DFT results

At the transition-state theory on rev-vdW-DF2//r²SCAN+rVV10 (no better than guessing on published processes) level, the initial uptake of tetrakis(dimethylamido)hafnium after the inhibitor bis(dimethylamino)dimethylsilane (100 Pa; a layer with a one-molecule gap in each cell wherever it stays) on bare W(110) versus AlN(0001), with NH2 on three in four of the top Al atoms and NH3 on the rest (precursor at 10 Pa) (remark: this method missed its lab check on sticking probabilities; first steps on ideal surfaces, not a film's selectivity; this approach missed its lab check on selectivity; uptake on W(110) may be too high) shows a log10 of the relative uptake rate on W(110) versus AlN at 150 °C of 11.4, a log10 of the relative uptake rate on W(110) versus AlN at 250 °C of 10.8 and a log10 of the relative uptake rate on W(110) versus AlN at 350 °C of 10.4.